First-principles data

*CHCHCHCH(C)O → *CHCCHCH(C)O + *H over Mo(111); harmonic transition-state theory on optB88-vdW//rev-vdW-DF2 (remark: the same calculation in rev-vdW-DF2 missed its lab check on barriers); log₁₀ of the forward rate constant kf (s⁻¹) at 200 °C: 4.9; log₁₀ of the forward rate constant kf (s⁻¹) at 300 °C: 6.4; log₁₀ of the forward rate constant kf (s⁻¹) at 400 °C: 7.4; log10 of the site-normalized backward rate constant in s⁻¹ at unit coverages, 300 °C: 5.7
*CH2CHC(CCH)CHC → *CHCHC(CCH)CHC + *H over Ru(10-15); harmonic transition-state theory on rev-vdW-DF2 (remark: this method missed its lab check on barriers); log₁₀ of the forward rate constant kf (s⁻¹) at 200 °C: 8.0; log₁₀ of the forward rate constant kf (s⁻¹) at 300 °C: 8.9; log₁₀ of the forward rate constant kf (s⁻¹) at 400 °C: 9.5; log10 of the site-normalized backward rate constant in s⁻¹ at unit coverages, 300 °C: 7.5